Simulation summary

crystal & space group & case & method & remark & result \\
\hline
MgAl$_{3}$B$_{8}$ & No. 191 & $\mathrm{C_{B}}$ defect (site 2 of 2), 12.5% C & PBE+D3(BJ) & doubtful: the cell isn't fully relaxed & density of states within about 0.4 eV of the Fermi level 0.139 states/eV per atom \\
InBP$_{2}$ & No. 160 & - & GGA-PBEsol & - & density of states within about 0.4 eV of the Fermi level 0.126 states/eV per atom \\
HfWO4 & P-1 & Nb substituting for W, 25% Nb & vdW-DF-cx & - & density of states within about 0.4 eV of the Fermi level 0.473 states/eV per atom \\
Hf$_{2}$SSe$_{2}$Te & - & $\mathrm{Nb_{Hf}}$ defect (next to 2 S, 2 Se and 2 Te) in a sheet, 12.5% Nb & r²SCAN & - & density of states within about 0.4 eV of the Fermi level 0.300 states/eV per atom \\
Ir4Pt2NiPdSi8 & Cm & - & r²SCAN & - & density of states within about 0.4 eV of the Fermi level 0.194 states/eV per atom \\
TiIrO4 & Pmmm & neutral Ti vacancy (site 1 of 2), 24-atom cell & GGA-PBE & doubtful & density of states within about 0.4 eV of the Fermi level 0.548 states/eV per atom \\
LaIn$_{3}$ & No. 221 & - & GGA-PBEsol & - & density of states within about 0.4 eV of the Fermi level 0.450 states/eV per atom \\
TaMoS$_{4}$ & No. 187 & - & LAK & - & density of states within about 0.4 eV of the Fermi level 0.315 states/eV per atom \\
TiNbRu$_{4}$Al$_{2}$ & No. 166 & $\mathrm{Sn_{Al}}$ defect, 1 in 8 & r²SCAN & doubtful & density of states within about 0.4 eV of the Fermi level 0.363 states/eV per atom \\
CoPd$_{2}$NiGe$_{4}$ & No. 6 & $\mathrm{Ga_{Ge}}$ defect (site 1 of 4), 12.5% Ga & LDA & - & density of states within about 0.4 eV of the Fermi level 0.345 states/eV per atom \\
stannite Cu2MnSnS4 & I-42m & Mg substituting for Cu, 25% Mg & revTPSS & - & density of states within about 0.4 eV of the Fermi level 0.200 states/eV per atom; spin polarisation near the Fermi level -31.36 %; net spin moment of the cell 9.063 μB; largest spin moment on one atom 4.128 μB \\
ordered PtSe$_{1.5}$Te$_{0.5}$ & No. 156 & $\mathrm{I_{Se}}$ defect (site 2 of 3), 16.7% I & r²SCAN+rVV10 & - & density of states within about 0.4 eV of the Fermi level 0.368 states/eV per atom \\
Li$_{2}$FeNiO$_{4}$ & No. 119 & - & GGA-PBE & doubtful & density of states within about 0.4 eV of the Fermi level 0.548 states/eV per atom; spin polarisation near the Fermi level -44.64 % \\
Ca$_{3}$Hg$_{3}$As$_{2}$P & No. 189 & - & revPBE+D3(BJ) & - & density of states within about 0.4 eV of the Fermi level 0.370 states/eV per atom \\
HfTiSiGe & No. 6 & - & rev-vdW-DF2 & - & density of states within about 0.4 eV of the Fermi level 0.361 states/eV per atom \\
ZrCo$_{6}$Si$_{2}$Ge$_{4}$ & No. 187 & - & WC & doubtful: the average over energy may be far from the value at the Fermi level itself, and can even change the other way & density of states within about 0.4 eV of the Fermi level 0.695 states/eV per atom \\
TaWS4 & P-6m2 & neutral S vacancy (next to 3 W), 24-atom cell & r²SCAN+D3(BJ) & - & density of states within about 0.4 eV of the Fermi level 0.392 states/eV per atom \\
Ti2PdNiSi4 & Pm & neutral Ti vacancy (11-fold site), 32-atom cell & r²SCAN & - & density of states within about 0.4 eV of the Fermi level 0.386 states/eV per atom \\
VRu2IrO8 & Pm & - & LDA & - & density of states within about 0.4 eV of the Fermi level 0.626 states/eV per atom; spin polarisation near the Fermi level 15.75 %; largest spin moment on one atom 0.317 μB; energy of mixing from Ru3IrO8 and V3IrO8 in the P2/m structure 15.03 meV/atom \\
KHg$_{2}$ & No. 74 & neutral $\mathrm{V_{Hg}}$ defect, 24-atom cell & r²SCAN & - & density of states within about 0.4 eV of the Fermi level 0.441 states/eV per atom \\
NbW$_{2}$CrP$_{2}$ & No. 99 & neutral $\mathrm{Cr_{Nb}}$ defect, 24-atom cell & GGA-PBE & - & density of states within about 0.4 eV of the Fermi level 0.614 states/eV per atom \\
Ti$_{6}$C$_{5}$N & No. 12 & $\mathrm{As_{C}}$ defect (site 1 of 3), 1 in 15 & r²SCAN & - & density of states within about 0.4 eV of the Fermi level 0.213 states/eV per atom \\
PtHg$_{4}$ & No. 229 & $\mathrm{Mg_{Hg}}$ defect, 12.5% Mg & LDA & - & density of states within about 0.4 eV of the Fermi level 0.119 states/eV per atom \\
CoCuAl$_{2}$ & No. 65 & $\mathrm{Ni_{Cu}}$ defect (next to 6 Al and 4 Co), 1 in 9 & LDA & doubtful & density of states within about 0.4 eV of the Fermi level 0.625 states/eV per atom \\